{"compound": "Ti2CO", "space_group": "R-3m", "method": "phonons alone in PBEsol, at 300 K", "electron mean free path at 300 K [nm]": 6.6}
{"compound": "La3RbTe4", "space_group": "R-3m", "method": "phonons alone in PBEsol, at 300 K", "electron mean free path at 300 K [nm]": 4.6}
{"compound": "Cu2Sr2K", "space_group": "P-6m2", "method": "phonons alone in PBEsol, at 300 K", "electron mean free path at 300 K [nm]": 23.7}
{"compound": "Lu2AsBr2", "space_group": "P-3m1", "method": "phonons alone in PBEsol, at 300 K", "electron mean free path at 300 K [nm]": 9.9}
{"compound": "La3Ta2N6", "space_group": "I4/mmm", "method": "phonons alone in r2SCAN, at 300 K", "electron mean free path at 300 K [nm]": 7.7}
{"compound": "Cu2Ca2I", "space_group": "P-6m2", "method": "phonons alone in PBEsol, at 300 K", "electron mean free path at 300 K [nm]": 10.8}
{"compound": "YAl2", "space_group": "Fd-3m", "method": "phonons alone in PBEsol, at 300 K", "electron mean free path at 300 K [nm]": 6.3}
{"compound": "VSiB", "space_group": "Cmcm", "method": "phonons alone in PBEsol, at 300 K", "electron mean free path at 300 K [nm]": 19.4}
{"compound": "BeNbB", "space_group": "P6_3/mmc", "method": "phonons alone in PBEsol, at 300 K", "electron mean free path at 300 K [nm]": 33.7}
{"compound": "GaCaN", "space_group": "P4/nmm", "method": "phonons alone in PBEsol, at 300 K", "electron mean free path at 300 K [nm]": 18.3}
{"compound": "inverse perovskite InLa3N", "method": "phonons alone in r2SCAN, at 300 K", "electron mean free path at 300 K [nm]": 6.8}
{"compound": "NbGeSb", "space_group": "P4/nmm", "method": "phonons alone in PBEsol, at 300 K", "electron mean free path at 300 K [nm]": 13.3}
{"compound": "TiN (titanium nitride)", "method": "phonons alone in PBEsol, at 300 K", "electron mean free path at 300 K [nm]": 4.4}
{"compound": "PtCaSi", "space_group": "I4_1md", "method": "phonons alone in PBEsol, at 300 K", "electron mean free path at 300 K [nm]": 5.5}
{"compound": "WGeSi", "space_group": "P4/nmm", "method": "phonons alone in PBEsol, at 300 K", "electron mean free path at 300 K [nm]": 33.7}
{"compound": "Zn2AuRh", "space_group": "P4/mmm", "method": "phonons alone in PBEsol, at 300 K", "electron mean free path at 300 K [nm]": 19.7}
{"compound": "Heusler InAg2Li", "method": "phonons alone in PBEsol, at 300 K", "electron mean free path at 300 K [nm]": 13.7}
{"compound": "BaGaH", "space_group": "R-3m", "method": "phonons alone in PBEsol, at 300 K", "electron mean free path at 300 K [nm]": 7.0}
{"compound": "Pt5AlP", "space_group": "P4/mmm", "method": "phonons alone in PBEsol, at 300 K", "electron mean free path at 300 K [nm]": 22.7}
{"compound": "PbLaLiSi", "space_group": "Cmcm", "method": "phonons alone in PBEsol, at 300 K", "electron mean free path at 300 K [nm]": 15.2}
{"compound": "Al3Au2AgOs2", "space_group": "P4/mmm", "method": "phonons alone in PBEsol, at 300 K", "electron mean free path at 300 K [nm]": 11.1}
{"compound": "D022 tantalum trialuminide", "space_group": "I4/mmm", "method": "phonons alone in PBEsol, at 300 K", "electron mean free path at 300 K [nm]": 30.8}
{"compound": "PtHg4", "space_group": "Im-3m", "method": "phonons alone in r2SCAN, at 300 K", "electron mean free path at 300 K [nm]": 18.1}
{"compound": "CuPt", "space_group": "P-6m2", "method": "phonons alone in PBEsol, at 300 K", "electron mean free path at 300 K [nm]": 19.5}
{"compound": "AlNiTh", "space_group": "P-62m", "method": "phonons alone in PBEsol, at 300 K", "electron mean free path at 300 K [nm]": 6.3}
{"compound": "Sc2AsSe", "space_group": "R-3m", "method": "phonons alone in PBEsol, at 300 K", "electron mean free path at 300 K [nm]": 8.1}
{"compound": "TaSi", "space_group": "P2_13", "method": "phonons alone in PBEsol, at 300 K", "electron mean free path at 300 K [nm]": 8.2}
{"compound": "V2WOs", "space_group": "Fm-3m", "method": "phonons alone in PBEsol, at 300 K", "electron mean free path at 300 K [nm]": 8.5}
{"compound": "Zn5Sr", "space_group": "P6/mmm", "method": "phonons alone in PBEsol, at 300 K", "electron mean free path at 300 K [nm]": 9.1}
{"compound": "PdRhMg2", "space_group": "Fm-3m", "method": "phonons alone in PBEsol, at 300 K", "electron mean free path at 300 K [nm]": 39.2}
{"compound": "TcMoHf2", "space_group": "Fm-3m", "method": "phonons alone in PBEsol, at 300 K", "electron mean free path at 300 K [nm]": 4.4}
{"compound": "Hf2CAs", "space_group": "P63/mmc", "method": "phonons alone in PBEsol, at 300 K", "electron mean free path at 300 K [nm]": 3.6}